1. platinum telluride PtTe in R-3m, No. 166, neutral Te-site vacancy (V_Te), supercell of 28 atoms: rev-vdW-DF2 mean radial displacement of the defect's first coordination shell (positive outward) -0.014 Å, displacement d_max of the most displaced host atom 0.200 Å
2. ordered Sn₀.₂Si₀.₈C in R3m, No. 160, neutral C-site vacancy (V_C) (site 4 of 5), supercell of 40 atoms: PBEsol mean radial displacement of the defect's first coordination shell (positive outward) -0.063 Å, displacement d_max of the most displaced host atom 0.119 Å
3. ZrGe2Si3N8 in Pm, neutral N vacancy (site 1 of 8), 42-atom cell: PBEsol mean radial displacement of the defect's first coordination shell (positive outward) -0.084 Å, displacement d_max of the most displaced host atom 0.243 Å
4. Si2GeSn in P-4m2, neutral Sn vacancy, 32-atom cell: PBE mean radial displacement of the defect's first coordination shell (positive outward) -0.440 Å, displacement d_max of the most displaced host atom 0.626 Å
5. Pt2HgSe3 in P-3m1, neutral Pt vacancy (6-fold site), 36-atom cell: LDA mean radial displacement of the defect's first coordination shell (positive outward) 0.130 Å, displacement d_max of the most displaced host atom 0.132 Å
6. ordered GaTe₀.₅Se₀.₅ in P-6m2, No. 187, neutral Se-on-Te antisite (Se_Te), supercell of 32 atoms: PBE+D3(BJ) mean radial displacement of the defect's first coordination shell (positive outward) -0.065 Å, displacement d_max of the most displaced host atom 0.065 Å
7. silver tantalum oxide AgTaO₃ in R-3c, No. 167, neutral Ag-site vacancy (V_Ag), supercell of 40 atoms: PBEsol mean radial displacement of the defect's first coordination shell (positive outward) 0.048 Å, displacement d_max of the most displaced host atom 0.048 Å
8. Al₃As₅Ga₃Sb in P3m1, No. 156, neutral As-site vacancy (V_As) (site 2 of 5), supercell of 36 atoms: PBE mean radial displacement of the defect's first coordination shell (positive outward) -0.196 Å, displacement d_max of the most displaced host atom 0.467 Å